Simulation summary

crystal  case  theory  net atomic charge of scandium in the Hirshfeld scheme [e]  charge on each amido ligand (Hirshfeld) [e]  Hirshfeld spin density on Sc  Hirshfeld spin population ρ$_{s}$ of each NH₂ ligand
gaseous Sc(NH2)2  name: diamidoscandium  ωB97X-D3(BJ)  0.49  -0.25  0.95  0.02